Simulation summary

Task: estimate the DFT (r2SCAN) result for Te at the Cu(111)/Ru(0001) coincidence interface (solute coverage 1 atom per 0.72 nm², 13:12 coincidence cell, 16.1° rotation, Ru strained -2.7% and -2.7%) (remark: not checked against measurements; an idealized interface, with no sites tried inside the Ru; the conductor would break within itself first).
Answer: E(solute on Ru fracture surface) − E(substitutional solute in bulk Cu) -3.67 eV

Task: estimate the LAK on r2SCAN geometries result for V-doped SiGe (F-43m, 7.3×10²⁰ cm⁻³, 3.12% of Si sites substituted) (ordered alloy phase, periodic dopants in the neutral charge state, undoped r2SCAN lattice vectors, spin-orbit effects omitted) (remark: not checked against measurements).
Answer: rigid-band EV − EF of the undoped host at the same hole density 0.289 eV and Fermi-level density of states N(EF) for the same number of holes in rigid host bands 4.1e+21 per eV per cm³

Task: estimate the r2SCAN+rVV10 result for the band of the Hf-O stretch of O bonded to Hf and Si (mixed with the antisymmetric Hf-O stretch of O bonded to three Hf and Si; one mode per cell) at the reacting site after the step O-H* + SiCl4 → O-SiCl3* + HCl on hydroxylated monoclinic HfO2(-111), with 2.3 terminal OH and 2.3 bridging OH per nm² (1.3 nm² cell) (remark: not checked against measurements; the product may have lower forms).
Answer: IR intensity per cell from the dynamic dipole normal to the surface 26 km/mol

Q: What does DFT (r2SCAN) give for C_{O}-Y_{Zr} in m-ZrO2 (charge -1, on the O site with 4 Zr at 2.15 to 2.27 Å, atom: Y with 6 O at 2.19 to 2.37 Å and 1 C at 2.44 Å, part of the defect)?
A: The Y Bader charge q (ground state) is 2.19 e.

Q: What does rev-vdW-DF2 give for the band of the symmetric Ru-C stretch of CH bonded to two C and Ru (mixed with the motion of the slab's own bonds; one mode per cell) at the reacting site after the step Si-H* + Ru(EtCp)(dmpd) → Si-Ru(EtCp)* + Hdmpd (dmpd = 2,4-dimethylpentadienyl) on (2×1)-reconstructed Si(100) surface with each dimer atom capped by a single H (cell covering 1.2 square nanometres) (remark: not checked against measurements; the product may have lower forms; less sure, as it couples to atoms that were held)?
A: The IR intensity per cell from the dynamic dipole normal to the surface is 2.3 km/mol.

Q: What does r2SCAN+rVV10 give for an N atom (in C6H14NSi; bonded to 2 C and Si) of reacted SiH3(NiPr2) (split into C6H14NSi (on N and Si), H (on Si) and 2 × H (on N)) on bare β-Si3N4(0001) (coverage 0.67 per nm²) (remark: the surface is metastable, as it has a lower form; other products may be lower)?
A: The nitrogen–carbon bond length is 1.47 Å, the nitrogen–silicon bond length is 1.74 Å and the height along the surface normal, measured from the adsorbate-free slab's topmost heavy atom is 2.0 Å.

Task: estimate the r2SCAN+rVV10 result for 2-atom Sn nucleus on an Ir(111) substrate (lowest-energy isomer identified, without surface reaction) (remark: this method missed its lab check).
Answer: average adatom–adatom binding energy per atom of the cluster, isolated-adatom reference (positive = attractive) 0.04 eV, E_detach (one atom to an isolated adatom) 0.09 eV and Eb/n relative to isolated gas-phase atoms (positive = bound) 5.00 eV

Task: estimate the PBE0-D3(BJ)//ωB97X-D3(BJ) result for the homogeneous gas-phase protolytic reaction between WHCl4 and H2 producing WH2Cl3 and HCl (remark: the same calculation in ωB97M-V missed its lab check on transition metals' reaction enthalpies; a structure keeps a stray imaginary mode; strong spin-orbit coupling is left out).
Answer: ΔH_rxn at 298 K 64.9 kJ/mol

Q: What does rev-vdW-DF2 give for the conversion of adsorbed Rh(acac)3 into adsorbed Rh(acac)2 plus adsorbed acac on Rh(211) covered beforehand with 5.6 NH per nm² (1.78 nm² cell, acac: acetylacetonate) (remark: this method missed its lab check on clean surfaces' barriers; any barrier to entering the layer is left out; DFT didn't follow the whole path)?
A: The transition-state energy referenced to the vapor-phase reactant is 0.00 eV.

Q: What does DFT (r2SCAN) give for In impurity at the (11-21) symmetric tilt boundary with [1-100] tilt axis in hexagonal close-packed Ru (Ru substitutional site, 0.7 Å off the boundary plane, 1 solute/0.84 nm²) (remark: this method missed its lab check)?
A: The E_seg vs. substitutional solute in bulk Ru (E_seg < 0: segregation favored) is -0.54 eV.

Q: What does DFT (PBEsol) give for interfacial diffusion of B at the Cu(111)/TaN(0001) coincidence interface with N-terminated WC-type TaN (coincidence-site match of 4:3 surface cells, θ = 30°, TaN strain -0.6%, -0.6%) (remark: the same calculation in r2SCAN missed its lab check; an idealized interface)?
A: The Q along [-101] (formation + migration) is 1.47 eV, the Q along [1-21] (formation + migration) is 1.47 eV, the activation energy in the easiest direction minus the bulk value is 0.50 eV and the activation energy in the easiest direction minus the bulk value, plus the segregation energy is -1.02 eV.

Q: What does r2SCAN+rVV10 give for the reaction O-WF5* + H2O → O-WF4(OH)* + HF (co-reactant's ligand exchange; following O-H* + WF6 → O-WF5* + HF; the grafted W is bonded to one O of the surface) on hydroxylated Al2O3(0001) of the α phase, with 15.3 bridging OH groups per nm² (calculated in a cell of 1.37 square nanometers)?
A: The TS bond length of the new H-F bond is 1.11 Å, the TS bond length of the new W-O bond is 2.02 Å, the TS bond length of the scissile O-H bond is 1.23 Å, the TS bond length of the scissile W-F bond is 2.61 Å and the lower limit on νi of the TS imaginary mode is 311 cm^-1.